Simulation summary

| formula | space group | case | method | remark | result |
|---|---|---|---|---|---|
| ordered MgSn0.5Ge0.5O3 | R3 | +1% biaxial strain in the (0001) plane | MACE-MPA-0 (machine-learned potential) | - | strain energy 2.490 meV atom⁻¹; average of the two in-plane principal stresses (tension taken as positive) 3.624 GPa |
| ordered Zr0.5Ti0.5PCl | - | sheet, +2% biaxial strain in its plane | DFT-PBE | - | strain energy 8.322 meV atom⁻¹; mean normal membrane stress (tension positive) 2.133 N/m |
| double perovskite LiLa2RuO6 | - | +1.5% biaxial strain in the (100) plane, other dimensions held | PET-OMat-S (machine-learned potential) | not the ground state | strain energy 3.938 meV atom⁻¹; average of the two in-plane principal stresses (tension taken as positive) 3.227 GPa |
| HfSiC2 | R3m | +1.12% shear strain between [11-20] and [1-100] | DFT (r2SCAN) | - | strain energy 0.544 meV atom⁻¹; shear stress τ 1.173 GPa |
| cubic Na3SbSe4 | I-43m | +2.4% biaxial strain in the (001) plane, other dimensions held | DFT-PBEsol | - | strain energy 4.750 meV atom⁻¹; average of the two in-plane principal stresses (tension taken as positive) 1.044 GPa |
| BaSnF4 | P4/nmm | -2.4% biaxial strain in the (001) plane | PET-OMat-S+D3(BJ) (machine-learned potential) | - | strain energy 4.472 meV atom⁻¹; average of the two in-plane principal stresses (tension taken as positive) -1.756 GPa |
| ordered In0.25Ga0.75N | Cm | +1% biaxial strain in the (100) plane, other dimensions held | CHGNet 0.3.0 (machine-learned potential) | - | strain energy 2.621 meV atom⁻¹; average of the two in-plane principal stresses (tension taken as positive) 3.183 GPa |
| Mg3ZnO4 | P4/mmm | -3% uniaxial strain along [001] | DFT (LDA) | - | strain energy 7.901 meV atom⁻¹; applied uniaxial stress (σ > 0 for tension) -9.308 GPa |
| VW2CN2 | Cm | +1.5% biaxial strain in the (010) plane | PET-MAD-S 1.6 (machine-learned potential) | - | strain energy 8.690 meV atom⁻¹; average of the two in-plane principal stresses (tension taken as positive) 9.479 GPa |
| Fe4CoPtNi4 | Pm | +3% biaxial strain in the (001) plane | MACE-MPA-0 (machine-learned potential) | - | strain energy 22.28 meV atom⁻¹; average of the two in-plane principal stresses (tension taken as positive) 9.224 GPa |
| hexagonal tungsten silicide | - | +2.4% biaxial strain in the (0001) plane | DFT-PBE | - | strain energy 17.86 meV atom⁻¹; average of the two in-plane principal stresses (tension taken as positive) 8.400 GPa |
| ordered Mg0.75Cd0.25O | Pm-3m | +2% biaxial strain in the (001) plane, other dimensions held | PET-OMat-S (machine-learned potential) | - | strain energy 8.259 meV atom⁻¹; average of the two in-plane principal stresses (tension taken as positive) 5.691 GPa |
| MnB2VO6 | R-3 | +3.38% shear strain between [11-20] and [1-100] | MACE-MPA-0 (machine-learned potential) | - | strain energy 2.743 meV atom⁻¹; shear stress τ 2.663 GPa |
| Ru3NiCuAl3 | Amm2 | +0.5% biaxial strain in the (001) plane | MACE-MPA-0 (machine-learned potential) | - | strain energy 0.674 meV atom⁻¹; average of the two in-plane principal stresses (tension taken as positive) 1.631 GPa |
| CaNiSi2O6 | C2/c | -2% uniaxial strain along [001] | MACE-MPA-0 (machine-learned potential) | - | strain energy 2.333 meV atom⁻¹; applied uniaxial stress (σ > 0 for tension) -3.263 GPa |
| carbon (C) | - | sheet, +1% uniaxial strain in its plane, at right angles to a shortest lattice vector | DFT-PBEsol | doubtful: the k-mesh, or the interpolation on it, may be too coarse | strain energy 2.212 meV atom⁻¹; σ2D (uniaxial, tensile positive) 3.090 N/m |
| Ba2ZrTiO6 | Fm-3m | -0.8% biaxial strain in the (110) plane | DFT-PBE | - | strain energy 1.839 meV atom⁻¹; average of the two in-plane principal stresses (tension taken as positive) -2.651 GPa |
| MgZn3O4 | I-42m | -1.2% biaxial strain in the (001) plane | DFT-PBEsol | - | strain energy 1.286 meV atom⁻¹; average of the two in-plane principal stresses (tension taken as positive) -1.200 GPa |
| MgCu2 | I4/mmm | +1.5% uniaxial strain along [100] | DFT-PBE | doubtful | strain energy -0.556 meV atom⁻¹ |
| Zr2SnPtSe8 | - | sheet, +1.6% uniaxial strain along a shortest lattice vector, other dimensions held | DFT (LDA) | - | strain energy 1.239 meV atom⁻¹; σ2D (uniaxial, tensile positive) 0.747 N/m |
| Fe5Co2Pd2Ni | Amm2 | -1% uniaxial strain along [100] | MACE-MPA-0 (machine-learned potential) | - | strain energy 0.400 meV atom⁻¹; applied uniaxial stress (σ > 0 for tension) -1.024 GPa |
| cubic perovskite barium titanium oxide | - | +1% uniaxial strain along [110], other dimensions held | DFT-PBEsol | - | strain energy 1.243 meV atom⁻¹; applied uniaxial stress (σ > 0 for tension) 3.296 GPa |
| thortveitite-type In2Ge2O7 | C2/m | +1% uniaxial strain along [001] | DFT-PBEsol | - | strain energy 0.546 meV atom⁻¹; applied uniaxial stress (σ > 0 for tension) 1.339 GPa |
| Sn5Si7 | P3m1 | +1.6% biaxial strain in the (10-10) plane | DFT-PBE | - | strain energy 3.508 meV atom⁻¹; average of the two in-plane principal stresses (tension taken as positive) 1.599 GPa |
| ordered In0.75Ga0.25Te0.25Se0.75 | P3m1 | +2.4% biaxial strain in the (0001) plane | PET-OMat-S+D3(BJ) (machine-learned potential) | - | strain energy 7.670 meV atom⁻¹; average of the two in-plane principal stresses (tension taken as positive) 1.651 GPa |
| tungstic oxide (WO3) | P-42_1m | +1.5% uniaxial strain along [110], other dimensions held | MACE-MPA-0 (machine-learned potential) | - | strain energy 2.321 meV atom⁻¹; applied uniaxial stress (σ > 0 for tension) 3.380 GPa |
| Sr2MgWO6 | I4/m | -2% biaxial strain in the (001) plane | revPBE+SOC | - | strain energy 6.895 meV atom⁻¹; average of the two in-plane principal stresses (tension taken as positive) -4.362 GPa |
| SiO2 | Pna21 | +2.25% shear strain between [100] and [010] | MACE-MPA-0 (machine-learned potential) | - | strain energy 0.616 meV atom⁻¹; shear stress τ 0.565 GPa |
| Sb2STe2 | R3m | +2.25% biaxial strain in the (0001) plane | SevenNet-0+D3(BJ) (machine-learned potential) | - | strain energy 3.552 meV atom⁻¹; average of the two in-plane principal stresses (tension taken as positive) 0.871 GPa |
| NbReS4 | - | sheet, +0.8% biaxial strain in its plane | CHGNet 0.3.0+D3(BJ) (machine-learned potential) | - | strain energy 1.175 meV atom⁻¹; mean normal membrane stress (tension positive) 0.881 N/m |
| CoIrCl6 | - | sheet, +0.75% biaxial strain in its plane | DFT-PBE | - | strain energy 0.676 meV atom⁻¹; mean normal membrane stress (tension positive) 0.472 N/m |
| brookite TiO2 | Pbca | +3% biaxial strain in the (100) plane | DFT (r2SCAN) | - | strain energy 17.55 meV atom⁻¹; average of the two in-plane principal stresses (tension taken as positive) 8.395 GPa |